First-principles data

With HISS, we obtain for CsAgPdO2 in C2/m (on the lattice of CsKPdO2) a computed lowest direct band-gap energy E_dir of 1.217 eV.
Calculations on Ba2CoO3 in Immm with PBEsol+SOC (remark: doubtful) yield a largest single-site spin moment (m_max) of 1.413 Bohr magnetons.
With LDA, we obtain for tetragonal InCuSiSe4 in No. 82 a conduction-band effective mass of 0.15 m_e.
Calculations on tetragonal AlHfSc2C in No. 123 with MS1 yield a ΔH_f of -0.59 eV atom⁻¹.
Calculations on rhombohedral AlNiO3 in No. 148 with r2SCAN+rVV10 yield a net spin moment of 0.20 μB/atom.
Calculations on orthorhombic Ta2O5 (tantalum(V) oxide) in No. 65 (+3.6% biaxial (100) strain at constant perpendicular cell length) with HSE06+BSE yield a lowest direct exciton binding energy of 0.486 eV, an E_opt (first bright exciton) of 3.589 eV and an index of refraction at 589 nm (excitons included) of 2.411. In the lab, unstrained Ta2O5 (phase not stated) shows a refractive index of 2.24 (single crystal, at 514.5 nm).
Calculations on rhombohedral ZrLa2CaO6 in No. 146 with r2SCAN yield a computed lowest direct band-gap energy E_dir of 5.000 eV.
Calculations on trigonal ZnAl2Fe9 in No. 164 with PBEsol yield an E_mix (ref. Fe3Zn and Fe3Al, both Pm-3m) of -1.161 meV per atom, a Hill-averaged Poisson ratio of 0.355, a longitudinal wave velocity of the polycrystalline aggregate of 5.721 km s⁻¹, a polycrystalline transverse sound velocity of 2.709 km s⁻¹ and a Debye temperature from elastic wave velocities of 401.1 K.